Computed values

Formula & Space group & System & Theory & Remark & Result \\
\hline
ordered PtGe$_{0.5}$Sn$_{0.5}$ & Pmmn & - & DFT (PBEsol) & - & lowest Γ-point phonon frequency excluding acoustic modes (imaginary reported as negative) 33.90 cm-1 \\
CuSb$_{2}$Sn & I-42d & (110) surface plane, 4.3 Å thick film & HLE17 & - & work function φ 5.45 eV \\
Ta2ZnBr2Cl4 & C2/m & - & rev-vdW-DF2 & - & computed E$_{g}$ 0.00 eV \\
CoMnRuV & F-43m & (110) surface plane, 8.2 Å thick film & r2SCAN+rVV10 & doubtful & surface energy 2.84 J/m2 \\